DFT results

With r2SCAN on r2SCAN+rVV10 geometries, we obtain for a C atom (in C4H10Ga; bonded to 2 H, C and Ga) of reacted GaEt3 (split into C4H10Ga (on Mo) and C2H5 (on Mo)) on adsorbate-free Mo(110) (coverage 0.89 per nm²) (remark: other products may be lower) a Q_Bader of C (ground state) of -0.30 e, a QTAIM charge of C in the presence of the core hole, including the hole's charge of -1.13 e and a number of electrons gained by the adsorbate on core-hole formation from Bader analysis, which overestimates the charge transfer of 0.73. With HISS, we obtain for gallium replacing hafnium in HfZrO4 in Pc (net spin 2 μB at charge +1 and 1 μB at charge 0, in a metastable form at charge 0) (remark: the same atoms are lower as another defect; such values missed their lab check) a ΔE_rel at q = +1, initial geometry q = 0 of 1.39 eV, a Huang–Rhys factor for lattice relaxation after the charge-state change 0 → +1, evaluated in charge state +1 of 44, an effective phonon frequency ħΩ for charge state +1 in the +1/0 configuration coordinate diagram of 28 meV, a ΔE_rel at q = 0, initial geometry q = +1 of 1.40 eV, a Huang–Rhys factor for lattice relaxation after the charge-state change +1 → 0, evaluated in charge state 0 of 44 and an effective phonon frequency ħΩ for charge state 0 in the +1/0 configuration coordinate diagram of 28 meV. With scalar-relativistic r2SCAN, we obtain for an isolated neutral Ne–K atom pair (lowest electronic state found, spin-unrestricted) an expectation value of the S² operator with the atoms 0.125 Å apart of 0.75, an expectation value of the S² operator with the atoms 0.15 Å apart of 0.75, an expectation value of the S² operator with the atoms 0.2 Å apart of 0.75, an expectation value of the S² operator with the atoms 0.25 Å apart of 0.75, an expectation value of the S² operator with the atoms 0.3 Å apart of 0.79 and an expectation value of the S² operator with the atoms 0.35 Å apart of 0.80. With DFT (r2SCAN), we obtain for β-Ga2O3 (C2/m) with Sn on 1.67% of the Ga sites (6.3×10²⁰ cm⁻³) (periodic array of neutral dopants, site beside 6 O, at the undoped r2SCAN lattice, a competing form, moved to the site beside 4 O, site symmetry m) (remark: not checked against measurements) an energy relative to the preferred form with site symmetry m of 0.86 eV, an average first-shell distance around tin of 1.963 Å, a length of the shortest bond to tin of 1.948 Å, a maximum Sn–ligand bond length of 1.974 Å and a Sn displacement from the substitutional site of 0.05 Å. With hybrid DFT (HSE06), we obtain for O_i in amorphous InGaZnO4 (at a site where it rests at charge 0 as a peroxide ion, with O bonded to In at 2.15 Å, Ga at 2.20 Å, In at 2.30 Å, and O bonded to Ga at 1.95 Å, Zn at 2.13 Å) (remark: a learned potential made the glass; not checked against measurements, and a related check on crystals missed; a single hole may be bound too weakly; one site in one model; includes a lasting rearrangement of the glass) a (0/-1) level's depth below the conduction band minimum of -0.03 eV, a (-1/-2) level's depth below the conduction band minimum of 1.46 eV, a (0/-1) level relative to the valence band maximum of 2.44 eV and a (-1/-2) level relative to the valence band maximum of 0.95 eV. With scalar-relativistic r2SCAN, we obtain for an isolated pair of neutral Kr and Au atoms (lowest electronic state found, spin-unrestricted) an expectation value of the S² operator with the atoms 0.35 Å apart of 8.77, an expectation value of the S² operator with the atoms 0.4 Å apart of 3.76, an expectation value of the S² operator with the atoms 0.45 Å apart of 0.76, an expectation value of the S² operator with the atoms 0.5 Å apart of 0.77, an expectation value of the S² operator with the atoms 0.6 Å apart of 0.76 and an expectation value of the S² operator with the atoms 0.7 Å apart of 0.75. With LAK on r2SCAN geometries, we obtain for a Zn atom (with a share of the trapped electrons; neighbours O at 1.96, 2.05 and 2.07 Å; nearest metal In at 2.67 Å; 2.99 Å from the defect) at interstitial H (charge -1; as a hydroxyl; nearest metals Ga at 2.4 Å, Zn at 2.6 Å, In at 2.9 Å, Zn at 3.0 Å and Zn at 3.0 Å) in amorphous mixed oxide of indium, gallium and zinc in the atomic proportions 1:3:2 (remark: such values missed their lab check; a learned potential made the glass; metals trap two of the electrons, and in HSE06 such forms are almost never as stable as charge +1; includes a lasting rearrangement of the glass) a ⁶⁷Zn NMR quadrupolar coupling parameter C_Q of -17.7 MHz and an asymmetry parameter η of the electric field gradient tensor of 0.64. Calculations on the gas-phase ion-pair formation e⁻ + SiF3(NEtMe) → SiF2(NEtMe)⁺ + F⁻ + e⁻ with PBE0-D3(BJ)//ωB97X-D3(BJ) (remark: not checked against measurements) yield an Eth (thermochemical, 0 K) of 10.60 eV. With r2SCAN+rVV10//rev-vdW-DF2, we obtain for CH3CHCH adsorbed on Ru(0001) (remark: the same calculation in rev-vdW-DF2 missed its lab check) a formation energy with CH4(g) and H2(g) as reference states of 1.76 eV. With PBEsol + Boltzmann transport with a constant mean free path, we obtain for Hf2PbC in P63/mmc (r2SCAN structure) (remark: the same calculation in r2SCAN missed its lab check; so anisotropic that a polycrystal's value can lie far from the mean) an ordinary low-field Hall coefficient RH for B ∥ a at 295 K (negative for electrons) of -1.85 ×10⁻¹⁰ m³/C, a weak-field ordinary Hall constant at 295 K for a c-axis field (positive if hole-like) of -1.57 ×10⁻¹⁰ m³/C and a direction-averaged initial slope dρ_H/dB of the ordinary Hall resistivity at 295 K (negative if electron-like) of -1.76 ×10⁻¹⁰ m³/C. With B2GP-PLYP-D3(BJ)//ωB97X-D3(BJ), we obtain for the gas-phase dissociative electron attachment e⁻ + CClBr → CCl + Br⁻ (remark: not checked against measurements) an Eth (thermochemical, 0 K) of -0.70 eV. Calculations on hydrogen hopping between interstitial positions in Os in P63/mmc (at the highest saddle for diffusion along [001], H next to 3 Os) with DFT (r2SCAN) (remark: rough, from a coarse k-mesh) yield a trace of the relaxation volume tensor of 3.1 Å^3. Calculations on Os on Si's site in beta-Si3N4 in P63/m (net spin 1 μB at charge -1 and 0 μB at charge -2, in a metastable form at charge -2) with r2SCAN + one-dimensional multiphonon theory with HSE06 coupling (remark: one charge is never the lowest (negative U); a lower electronic state was found; depends on where the coupling is taken; such values missed their lab check badly, and real capture can be far faster) yield an electron capture cross-section σn at 300 K via direct multiphonon emission, defect charge q = -1 before capture of 9.6e-18 cm². With rev-vdW-DF2 + harmonic transition-state theory, we obtain for out-diffusion of B at the tetragonal MoSi2(112) surface with Si termination (1.2 B atoms/nm², from its most stable site 2.15 to 4.3 Å deep to that up to 2.15 Å deep) (remark: not checked against measurements; a lower route may have been missed) a rate constant at 200 °C expressed as log₁₀(k/s⁻¹) of -0.2, a rate constant at 300 °C expressed as log₁₀(k/s⁻¹) of 2.1 and a rate constant at 400 °C expressed as log₁₀(k/s⁻¹) of 3.7. Calculations on beryllium replacing silicon in zinc-blende SiC with r2SCAN with HSE06 band edges (remark: such peaks were too low in GaN) yield a free-to-bound emission peak (radiative hole capture, initial q = -2) of 1.13 eV. With B2GP-PLYP-D3(BJ)//ωB97X-D3(BJ), we obtain for the gas-phase dissociative electron attachment e⁻ + GeEtCl → GeCl⁻ + C2H5 (remark: not checked against measurements) an Eth (thermochemical, 0 K) of 1.29 eV.